Sc₄Ni₂Pd [R-3m] by DFT-r2SCAN -> states at the Fermi level 0.71 per eV per atom
La₈C₈Cl₅ [P2₁/c] by DFT-r2SCAN -> states at the Fermi level 0.32 per eV per atom
LiLa₄Cd₃ [I4/mmm] by DFT-r2SCAN -> states at the Fermi level 0.91 per eV per atom
Y₂Cu₇Zn₃ [P2/m] by DFT-r2SCAN -> states at the Fermi level 0.52 per eV per atom
SrSc₃(BO₃)₄ [R32] by DFT-r2SCAN -> states at the Fermi level 0.33 per eV per atom
CaMgPt₂Ga₂ [P-3m1] by DFT-r2SCAN -> states at the Fermi level 0.41 per eV per atom
ThReB₄ [Cmmm] by DFT-r2SCAN -> states at the Fermi level 0.21 per eV per atom
Ba₄Pd₂Au [I-42d] by DFT-r2SCAN -> states at the Fermi level 0.61 per eV per atom
SrRhGa₂ [Cmcm] by DFT-r2SCAN -> states at the Fermi level 0.47 per eV per atom
MgZrCdTl [Pmmm] by DFT-r2SCAN -> states at the Fermi level 0.38 per eV per atom
Y₅PSe₄ [I4/mmm] by DFT-r2SCAN -> states at the Fermi level 0.41 per eV per atom
CrNi₅ [Cmmm] by DFT-r2SCAN -> states at the Fermi level 1.00 per eV per atom
Co5Rh [Amm2] by DFT-r2SCAN -> states at the Fermi level 0.75 per eV per atom
MgPt4Ge2 [P42/mnm] by DFT-r2SCAN -> states at the Fermi level 0.49 per eV per atom
Zr₂PdN [Cmcm] by DFT-r2SCAN -> states at the Fermi level 0.83 per eV per atom
NaPb₂MnCl₈ [P2/m] by r²SCAN+U+rVV10 -> states at the Fermi level 0.20 per eV per atom